Calculated properties

| Compound | Symmetry | System | Theory | Remark | Result |
|---|---|---|---|---|---|
| Ta | Im-3m | freestanding (110) thin film (t = 0.94 nm), 4-layer slab at 300 K, current in the [1-1-1] direction, from site projections within atomic spheres | r2SCAN | - | relative contribution of atomic layer 1 from the top to the ballistic conductance 29.5 %; relative contribution of atomic layer 2 from the top to the ballistic conductance 20.5 % |
| gamma-PtBi2 | - | r2SCAN lattice parameters and atomic positions | r2SCAN | without dispersion, so weakly bound layers or chains may lie too far apart | ⟨v_F⟩ 6.35 ×10⁵ m/s |
| InGaZnO4 in a low-density amorphous state at 5.24 g/cm³ | - | O atom (bonded to 1 In, 1 Ga and 1 Zn; 2.84 Å from the defect) at an O vacancy holding one H (charge +1; as H on metal; the missing O was bonded to 1 In, 1 Ga and 1 Zn; nearest metals Ga at 1.5 Å, Zn at 2.4 Å, In at 3.3 Å, Zn at 3.4 Å and Zn at 3.4 Å) | HSE06 on r2SCAN geometries | such values missed their lab check; a learned potential made the glass | ¹⁷O C_Q 5.74 MHz |
| Si–O bond cleavage in the silicon oxynitride cluster model Si(NHSiH3)(OSiH3)(OH)-OSiH3 by OH⁻ in aqueous solution | - | 3 additional explicit water molecules, 1 M etchant, associative mechanism | ωB97M-V/SMD//B3LYP-D4 | this method missed its lab check | E_elec(RC) rel. to isolated reactants -84.3 kJ/mol; electronic energy of TS1 (Si–O bond formation and H transfer) relative to the separated reactants -43.6 kJ/mol; E_el(adduct intermediate) − E_el(separated reactants) -95.4 kJ/mol; ΔE_elec of the Si–O bond-breaking transition state TS2 vs. separated reactants -59.5 kJ/mol; electronic energy of the post-reaction complex with respect to the separated reactants -89.8 kJ/mol |
| the reaction AlH(CH3)I* → Al(CH3)I* + H* on Al-terminated Al3Ta(110) | - | - | optB88-vdW//rev-vdW-DF2 | this method puts whole depositions too far uphill | ΔE_rxn (species adsorbed separately) 0.65 eV |
| unimolecular decomposition of the free WF3Cl cation to Cl + WF3⁺ | - | - | ωB97M-V//ωB97X-D3(BJ) | not checked against measurements; a ground state's spin is unsure; spin-contaminated | ΔE of dissociation at 0 K 3.64 eV |
| gas-phase reaction Si(NMe2)3(O2CH) → SiH(NMe2)3 + CO2 | - | - | transition-state theory on ωB97M(2)//PBE0-D3(BJ) | not checked against measurements | log10 of the high-pressure-limit unimolecular rate constant k∞ in s⁻¹ at 200 °C -12.4; log10 of the high-pressure-limit unimolecular rate constant k∞ in s⁻¹ at 300 °C -8.0; log10 of the high-pressure-limit unimolecular rate constant k∞ in s⁻¹ at 400 °C -4.9 |
| thermal ALD of Rh on Rh(111) from Rh(MeCp)(chd), then CH3CH2I, then H2 | - | doses: 10 Pa for 2 s then 100 Pa for 10 s then 100 Pa for 10 s, with 5 s purges, chd: 1,3-cyclohexadiene | a mean-field microkinetic model on RPBE//rev-vdW-DF2 (worse than guessing on published processes) | this model missed its lab check; the model has no sink for the precursor's carbon, so any that stays limits growth; no growth of Rh; that may be false, as this functional puts deposition too far uphill | net growth per cycle (GPC) of Rh at 100 °C 0.00 atoms/nm²; net growth per cycle (GPC) of Rh at 200 °C 0.00 atoms/nm²; net growth per cycle (GPC) of Rh at 300 °C 0.00 atoms/nm²; net growth per cycle (GPC) of Rh at 400 °C 0.00 atoms/nm² |
| clean Ru(0001) | - | reaction Ru(EtCp)(NC4H4) → Ru(EtCp)* + NC4H4* (Ru(EtCp)(NC4H4) = (ethylcyclopentadienyl)(pyrrolyl)ruthenium) at a full inhibitor layer of butanethiol (bound by BuSH → C4H9S* + ½ H2; 5.7 per nm²), less one molecule per cell,, 1.57 nm² supercell | r2SCAN+rVV10 | not checked against measurements; an unconfirmed saddle; the inhibitors move aside, over an unknown barrier; the top may be a constrained point on the way into the layer | E_TS relative to the separated reactants 2.07 eV; barrier height measured from the adsorbed state 2.72 eV; ΔE_TS = E_TS(with inhibitor) − E_TS(without inhibitor), best site on each surface 5.66 eV |
| surface reaction IrCl(CO)3(ads) + AlCl3(ads) → Ir(CO)3(ads) + AlCl4(ads) on Al/Ir-terminated IrAl(110) | - | - | rev-vdW-DF2 | this method puts whole depositions too far uphill | ΔE_rxn (species adsorbed separately) -0.03 eV |
| amorphous In-Ga-Zn oxide (In:Ga:Zn = 1:1:4) | - | Zn atom (bonded to 4 O; 3.62 Å from the defect) at an O vacancy holding two H (charge 0; as two H on metals; the missing O was bonded to 1 Ga and 2 Zn; nearest metals Zn at 1.8 Å, Zn at 1.9 Å, Ga at 2.4 Å, Zn at 3.3 Å and Ga at 3.3 Å) | r2SCAN | such values missed their lab check; a learned potential made the glass; the sign means little, as η is near 1 | ⁶⁷Zn quadrupole coupling constant (C_Q) 13.5 MHz; EFG tensor asymmetry 0.99 |
| aluminum-doped Hf0.5Zr0.5O2, monoclinic P21/c polymorph, 6.25% cation-site substitution, 1.56% of O sites vacant as compensation | - | polar-phase (001) in-plane lattice, ε_∥ = +2%, this phase in its lowest-energy epitaxial orientation, single quasirandom Hf15Zr15Al2O63 supercell | r2SCAN+rVV10 | - | average volume per cation 34.55 Å3; average in-plane stress (positive = tensile, negative = compressive) 0.5 GPa |
| Cl interstitial in amorphous In-Ga-O (In:Ga = 3:1) | - | at a site where it rests at charge -1 as a chloride ion, with Cl bonded to In at 2.58 Å, In at 2.63 Å, In at 2.69 Å, In at 2.95 Å, Fermi level at the conduction band minimum, against ½Cl2 | HSE06 (relaxed in HSE06) | a learned potential made the glass; not checked against measurements; one site in one model; includes a lasting rearrangement of the glass | defect formation energy, q = -1 -0.09 eV |
| SiCl3I* decomposition to SiCl3* + I* on the Si termination of C49-TiSi2(021) in the a < c < b cell setting | - | - | harmonic transition-state theory on optB88-vdW//rev-vdW-DF2 | the same calculation in rev-vdW-DF2 missed its lab check on barriers | 200 °C forward rate constant, log10(k/s⁻¹) 11.2; 300 °C forward rate constant, log10(k/s⁻¹) 11.5; 400 °C forward rate constant, log10(k/s⁻¹) 11.7; log10 of the reverse rate constant in s⁻¹ at 300 °C, per site at unit coverages -0.9; log10 of the reaction probability per gas-surface collision at 300 °C -0.9 |
| gaseous tris(dimethylamido)antimony (Sb(NMe2)3) | - | Sb atom (bonded to 3 N), isolated molecule | RPBE ΔSCF on r2SCAN+rVV10 geometries | its lab check passed, but lacked some of these elements | Sb 3d5/2 chemical shift referenced to the antimony atom bonded to 3 H in the free SbH3 molecule -0.90 eV |
| Si0.5Ge0.5(100)-(2×1):Cl (1 Cl per dimer atom) | - | reaction Cl* + SiHCl3 → H* + SiCl4, 10 Pa gas pressure, 1.22 nm² cell | transition-state theory on HSE06-D3(BJ)//r2SCAN+rVV10 | not checked against measurements; one random arrangement of the alloy | log10 k in s⁻¹ for the product desorption step at 250 °C 12.4 |
| amorphous SiO2 with 4.1×10¹⁴ OH/cm² | - | reaction [C11H19O2]* + HfCp(NMe2)3 → NMe2* + [C11H19O2]Hf(C5H5)(NMe2)2 (HfCp(NMe2)3 = (cyclopentadienyl)tris(dimethylamido)hafnium) at a full inhibitor layer of 2,2,6,6-tetramethyl-3,5-heptanedione (enol) (bound by Hthd + OH* → C11H19O2* + H2O; 1.4 per nm²), 10 Pa gas pressure, 1.45 nm² cell | transition-state theory on rev-vdW-DF2//r2SCAN+rVV10 | not checked against measurements; from a constrained structure, not a true saddle; one patch of a glass that a learned potential made; the reference layer relaxed to a lower form; the slab has a lower form; with estimated vibrations | log10 of the first-order rate constant for reaction of the adsorbed species, in s⁻¹, at 250 °C -32.6 |
| V8N | P42/mnm | - | r2SCAN+rVV10//rev-vdW-DF2 | not checked against measurements | E_form -0.40 eV per atom |
| amorphous In-Zn-O with In:Zn = 1:3 | - | O atom (neighbours Zn at 1.94 Å (which has 4 O), Zn at 1.98 Å (4 O), Zn at 2.08 Å (4 O), In at 2.13 Å (3 O); 4.25 Å from the defect) at an O vacancy holding one H (charge 0; as H on metal; the missing O was bonded to 2 In and 2 Zn; nearest metals Zn at 2.0 Å, In at 2.1 Å, In at 2.4 Å, Zn at 3.0 Å and Zn at 3.1 Å) | HSE06 on r2SCAN geometries | not checked against measurements; a learned potential made the glass; this form is never the stable one in HSE06 | A_iso(¹⁷O) -39.4 MHz; ¹⁷O hyperfine principal value (smallest in magnitude) -27.0 MHz; intermediate-magnitude principal value of the ¹⁷O hyperfine tensor -27.4 MHz; largest-magnitude ¹⁷O A-tensor principal component -63.8 MHz |
| gaseous TiCl(OMe)2 | - | name: chlorodimethoxotitanium | ωB97X-D3(BJ) | - | zero-point energy 2.313 eV |
| baddeleyite (ZrO2) | - | complex of a nitrogen-on-oxygen substitution and a nitrogen-on-oxygen substitution, q = +4, 3-coordinate O site, point group C1 | RPBE at r2SCAN's lattice | - | bond length r(N–N) in the defect center 1.127 Å |
| bare W(110) | - | surface W atom (bonded to 10 W, and to Hf of the adsorbate; level with the adsorbate-free surface's top heavy atom) beside intact adsorbed HfCl4, coverage 0.88 per nm² | RPBE ΔSCF on r2SCAN+rVV10 geometries | its lab check passed, but had no case like this | W 4f7/2 XPS peak position on a Fermi-referenced binding-energy scale calibrated with one measured line 30.85 eV; binding energy offset of the tungsten 4f7/2 photoemission peak from the substrate's own peak -0.54 eV |
| Gd,F-codoped polar orthorhombic HfO2 (Pca2₁) with Gd on 3.12% of cation sites and F on 1.56% of anion sites | - | zero stress, single Hf31GdO63F SQS, homogeneous polarization switching via the tetragonal phase | PBEsol | the same calculation in r2SCAN+rVV10 missed its lab check; real films switch at far lower fields | ideal coercive field from the steepest point of the switching energy profile, forward 18.0 MV/cm; intrinsic coercive field from the maximum slope of the switching path, backward 17.2 MV/cm |
| In-doped layered hexagonal Al0.67Sc0.33N (2.08% of cation sites, layers held flat) | - | unstressed, disorder represented by a single Al31Sc16InN48 quasirandom cell | r2SCAN+rVV10 | not checked against measurements | relative energy with respect to the wurtzite phase 78.4 meV per formula unit |